DFT results

Formula & Space group & Method & Result \\
\hline
hexagonal HoN7Si4Sr & P6_3mc & DFT-r2SCAN & distance between the nearest silicon and nitrogen atoms 1.70 Å; distance between the nearest holmium and nitrogen atoms 2.29 Å; distance between the nearest strontium and nitrogen atoms 2.93 Å \\
hexagonal As2BaO6 & P6_3/mcm & DFT-r2SCAN & distance between the nearest arsenic and oxygen atoms 1.84 Å; distance between the nearest barium and oxygen atoms 2.67 Å \\
Sr2PtAgAl4 & Amm2 & DFT-r2SCAN & distance between the nearest platinum and aluminum atoms 2.54 Å; distance between the nearest silver and aluminum atoms 2.63 Å; distance between the nearest strontium and platinum atoms 3.13 Å; distance between the nearest strontium and silver atoms 3.18 Å \\
triclinic O26S4Te4Tm4 & P-1 & DFT-r2SCAN & distance between the nearest sulfur and oxygen atoms 1.47 Å; distance between the nearest tellurium and oxygen atoms 1.81 Å; distance between the nearest thulium and oxygen atoms 2.09 Å \\
RbTlGa2Cl8 & R-3 & r2SCAN+rVV10 & distance between the nearest gallium and chlorine atoms 2.17 Å; distance between the nearest thallium and chlorine atoms 3.30 Å; distance between the nearest rubidium and chlorine atoms 3.38 Å \\
monoclinic In2MnS2Se2 & C2 & r2SCAN+rVV10 & distance between the nearest manganese and sulfur atoms 2.41 Å; distance between the nearest indium and sulfur atoms 2.49 Å; distance between the nearest manganese and selenium atoms 2.54 Å \\
Fe3Cu & Cmmm & DFT-r2SCAN & shortest Cu–Cu distance 2.46 Å; shortest Fe–Fe distance 2.46 Å \\
monoclinic Tl3PuCl6 (thallium plutonium chloride) & P2_1/c & r2SCAN+rVV10 & distance between the nearest plutonium and chlorine atoms 2.71 Å; distance between the nearest thallium and chlorine atoms 3.08 Å \\
orthorhombic W2PdPt3 intermetallic & Pmm2 & DFT-r2SCAN & distance between the nearest palladium and platinum atoms 2.69 Å; shortest Pt–Pt distance 2.72 Å; distance between the nearest tungsten and platinum atoms 2.75 Å \\
K3GaS3 & C2/m & r2SCAN+rVV10 & distance between the nearest gallium and sulfur atoms 2.24 Å; distance between the nearest potassium and sulfur atoms 3.01 Å \\
Sr3SnAt2 & Immm & r2SCAN+rVV10 & distance between the nearest strontium and tin atoms 3.23 Å; distance between the nearest strontium and astatine atoms 3.42 Å \\
monoclinic NaCuOsO5 (sodium copper osmium oxide) & C2/c & r2SCAN+U & distance between the nearest osmium and oxygen atoms 1.82 Å; distance between the nearest copper and oxygen atoms 1.90 Å; distance between the nearest sodium and oxygen atoms 2.36 Å \\
monoclinic C12H14Cl4CuF2N2 & P2_1/c & r2SCAN+rVV10 & distance between the nearest nitrogen and hydrogen atoms 1.04 Å; distance between the nearest hydrogen and carbon atoms 1.08 Å; distance between the nearest carbon and fluorine atoms 1.35 Å; shortest C–C distance 1.38 Å; distance between the nearest hydrogen and chlorine atoms 2.19 Å; distance between the nearest copper and chlorine atoms 2.30 Å \\
orthorhombic AgAu2 intermetallic & Cmcm & DFT-r2SCAN & shortest Au–Au distance 2.89 Å; distance between the nearest silver and gold atoms 2.90 Å \\
La4Zn2N & C2/m & DFT-r2SCAN & distance between the nearest lanthanum and nitrogen atoms 2.53 Å; shortest Zn–Zn distance 2.79 Å \\
triclinic RbHg2AuCl8 (rubidium mercury gold chloride) & P-1 & r2SCAN+rVV10 & distance between the nearest gold and chlorine atoms 2.31 Å; distance between the nearest mercury and chlorine atoms 2.32 Å; distance between the nearest rubidium and chlorine atoms 3.19 Å \\
hexagonal HfFeAl intermetallic & P-62m & DFT-r2SCAN & distance between the nearest iron and aluminum atoms 2.46 Å; distance between the nearest hafnium and iron atoms 2.72 Å \\
Mg5Au4Zn2 & C2/m & DFT-r2SCAN & distance between the nearest gold and zinc atoms 2.62 Å; distance between the nearest magnesium and gold atoms 2.77 Å \\
CaAl2Si3O10·3H2O & Cc & DFT-r2SCAN & distance between the nearest hydrogen and oxygen atoms 0.96 Å; distance between the nearest silicon and oxygen atoms 1.60 Å; distance between the nearest aluminum and oxygen atoms 1.74 Å; distance between the nearest calcium and oxygen atoms 2.31 Å \\
hexagonal Hf6InSb2 (hafnium indium antimonide) & P-62m & DFT-r2SCAN & distance between the nearest hafnium and indium atoms 2.77 Å; distance between the nearest hafnium and antimony atoms 2.88 Å \\
Y2Cu4Zn5 & Immm & DFT-r2SCAN & distance between the nearest copper and zinc atoms 2.48 Å; shortest Zn–Zn distance 2.50 Å; distance between the nearest yttrium and copper atoms 2.81 Å \\
CsAmS2 & R-3m & r2SCAN+rVV10 & distance between the nearest americium and sulfur atoms 2.81 Å; distance between the nearest cesium and sulfur atoms 3.49 Å \\
triclinic C21H13NOS2 & P-1 & r2SCAN+rVV10 & distance between the nearest carbon and hydrogen atoms 1.08 Å; distance between the nearest carbon and nitrogen atoms 1.17 Å; distance between the nearest carbon and oxygen atoms 1.35 Å; shortest C–C distance 1.36 Å; distance between the nearest carbon and sulfur atoms 1.75 Å \\
Ta4Nb5In & P4/mmm & DFT-r2SCAN & distance between the nearest tantalum and niobium atoms 2.82 Å; distance between the nearest niobium and indium atoms 2.94 Å \\
D03-ordered CoFe3 & - & DFT-r2SCAN & distance between the nearest iron and cobalt atoms 2.46 Å; shortest Fe–Fe distance 2.46 Å \\
cubic Fr2LiCeCl6 (francium lithium cerium chloride) & Fm-3m & r2SCAN+U & distance between the nearest lithium and chlorine atoms 2.62 Å; distance between the nearest cerium and chlorine atoms 2.76 Å; distance between the nearest francium and chlorine atoms 3.80 Å \\
monoclinic InCr2F6 (indium chromium fluoride) & C2 & r2SCAN+U & distance between the nearest chromium and fluorine atoms 1.89 Å; distance between the nearest indium and fluorine atoms 2.56 Å \\
monoclinic Sc2ZrTe4 (scandium zirconium telluride) & C2/m & r2SCAN+rVV10 & distance between the nearest scandium and tellurium atoms 2.89 Å; distance between the nearest zirconium and tellurium atoms 2.90 Å \\
hexagonal GdCu5 intermetallic & P6/mmm & DFT-r2SCAN & shortest Cu–Cu distance 2.48 Å; distance between the nearest gadolinium and copper atoms 2.90 Å \\
CeCr2IO8 & Cmmm & DFT-r2SCAN & distance between the nearest chromium and oxygen atoms 1.96 Å; distance between the nearest iodine and oxygen atoms 1.98 Å; distance between the nearest cerium and oxygen atoms 2.14 Å \\
orthorhombic Sc3Rh4As4 (scandium rhodium arsenide) & Immm & DFT-r2SCAN & distance between the nearest rhodium and arsenic atoms 2.41 Å; distance between the nearest scandium and arsenic atoms 2.86 Å \\
trigonal AlGeSe3 & P-31m & r2SCAN+rVV10 & shortest Ge–Ge distance 2.33 Å; distance between the nearest germanium and selenium atoms 2.36 Å; distance between the nearest aluminum and selenium atoms 2.61 Å \\